Computed values

According to r²SCAN+rVV10, amorphous Al76Hf15Si9 oxide (remark: a learned potential made the glass) has a mean Born effective charge (BEC) on aluminum atoms of 2.84 e, a mean Born effective charge (BEC) on hafnium atoms of 4.54 e, a mean Born effective charge (BEC) on oxygen atoms of -1.92 e and a mean Born effective charge (BEC) on silicon atoms of 3.26 e.
According to r²SCAN+rVV10, As–Se–S glass (5 at.% As, 68 at.% Se and 27 at.% S) (remark: a learned potential made the glass) has a mean Born effective charge (BEC) on arsenic atoms of 1.58 e, a mean Born effective charge (BEC) on sulfur atoms of -0.26 e and a mean Born effective charge (BEC) on selenium atoms of 0.00 e.
According to r²SCAN+rVV10, amorphous Al85Sc15 oxynitride with 13% N (remark: a learned potential made the glass) has a mean Born effective charge (BEC) on aluminum atoms of 2.73 e, a mean Born effective charge (BEC) on nitrogen atoms of -2.25 e, a mean Born effective charge (BEC) on oxygen atoms of -1.98 e and a mean Born effective charge (BEC) on scandium atoms of 3.53 e.
According to r²SCAN+rVV10, HfYLaAlO<sub>x</sub> glass (Hf:Y:La:Al = 48:25:18:9) (remark: a learned potential made the glass) has a mean Born effective charge (BEC) on aluminum atoms of 2.86 e, a mean Born effective charge (BEC) on hafnium atoms of 4.79 e, a mean Born effective charge (BEC) on lanthanum atoms of 4.18 e, a mean Born effective charge (BEC) on oxygen atoms of -2.45 e and a mean Born effective charge (BEC) on yttrium atoms of 3.84 e.
At the r²SCAN+rVV10 level, Ge–P–Te–Se glass (5 at.% Ge, 15 at.% P, 45 at.% Te and 35 at.% Se) (remark: a learned potential made the glass) shows a mean Born effective charge (BEC) on germanium atoms of 2.63 e, a mean Born effective charge (BEC) on phosphorus atoms of 1.08 e, a mean Born effective charge (BEC) on selenium atoms of -1.34 e and a mean Born effective charge (BEC) on tellurium atoms of 0.43 e.
According to r²SCAN+rVV10, TaHfO<sub>x</sub> glass (Ta:Hf = 71:29) (remark: a learned potential made the glass) has a mean Born effective charge (BEC) on hafnium atoms of 5.28 e, a mean Born effective charge (BEC) on oxygen atoms of -2.49 e and a mean Born effective charge (BEC) on tantalum atoms of 6.11 e.
According to r²SCAN+rVV10, Ge–Te–S glass (50 at.% Ge, 15 at.% Te and 35 at.% S) (remark: a learned potential made the glass) has a mean Born effective charge (BEC) on germanium atoms of 2.14 e, a mean Born effective charge (BEC) on sulfur atoms of -2.29 e and a mean Born effective charge (BEC) on tellurium atoms of -1.74 e.
At the r²SCAN+rVV10 level, silicon lanthanum oxide glass (La/(Si+La) = 0.06) (remark: a learned potential made the glass; the cells have voids) shows a mean Born effective charge (BEC) on lanthanum atoms of 3.61 e, a mean Born effective charge (BEC) on oxygen atoms of -1.63 e and a mean Born effective charge (BEC) on silicon atoms of 3.19 e.
At the r²SCAN+rVV10 level, amorphous Hf61Nb39 oxide (remark: a learned potential made the glass) shows a mean Born effective charge (BEC) on hafnium atoms of 5.18 e, a mean Born effective charge (BEC) on niobium atoms of 5.85 e and a mean Born effective charge (BEC) on oxygen atoms of -2.48 e.
According to r²SCAN+rVV10, Sn-In-Ga-O glass (cation ratio Sn:In:Ga = 48:30:22) (remark: a learned potential made the glass) has a mean Born effective charge (BEC) on gallium atoms of 3.07 e, a mean Born effective charge (BEC) on indium atoms of 3.35 e, a mean Born effective charge (BEC) on oxygen atoms of -2.08 e and a mean Born effective charge (BEC) on tin atoms of 4.04 e.
At the r²SCAN+rVV10 level, InSnAlO<sub>x</sub> glass (In:Sn:Al = 50:29:21) (remark: a learned potential made the glass) shows a mean Born effective charge (BEC) on aluminum atoms of 2.92 e, a mean Born effective charge (BEC) on indium atoms of 3.31 e, a mean Born effective charge (BEC) on oxygen atoms of -2.08 e and a mean Born effective charge (BEC) on tin atoms of 3.98 e.
According to r²SCAN+rVV10, an amorphous solid of 24.0% Y2O3, 21.0% Al2O3, 55.0% SiO2 by moles (remark: a learned potential made the glass) has a mean Born effective charge (BEC) on aluminum atoms of 2.71 e, a mean Born effective charge (BEC) on oxygen atoms of -1.87 e, a mean Born effective charge (BEC) on silicon atoms of 3.16 e and a mean Born effective charge (BEC) on yttrium atoms of 3.61 e.
According to r²SCAN+rVV10, amorphous Ge26Te50Se24 (remark: a learned potential made the glass) has a mean Born effective charge (BEC) on germanium atoms of 2.24 e, a mean Born effective charge (BEC) on selenium atoms of -1.61 e and a mean Born effective charge (BEC) on tellurium atoms of -0.40 e.
At the r²SCAN+rVV10 level, amorphous Nb45Hf44Ta11 oxide (remark: a learned potential made the glass) shows a mean Born effective charge (BEC) on hafnium atoms of 5.32 e, a mean Born effective charge (BEC) on niobium atoms of 5.83 e, a mean Born effective charge (BEC) on oxygen atoms of -2.47 e and a mean Born effective charge (BEC) on tantalum atoms of 5.93 e.
According to r²SCAN+rVV10, amorphous Ta72Al28 oxide (remark: a learned potential made the glass) has a mean Born effective charge (BEC) on aluminum atoms of 3.26 e, a mean Born effective charge (BEC) on oxygen atoms of -2.29 e and a mean Born effective charge (BEC) on tantalum atoms of 5.78 e.
According to r²SCAN+rVV10, amorphous Ti62Zr38 oxide (remark: a learned potential made the glass) has a mean Born effective charge (BEC) on oxygen atoms of -2.65 e, a mean Born effective charge (BEC) on titanium atoms of 5.16 e and a mean Born effective charge (BEC) on zirconium atoms of 5.53 e.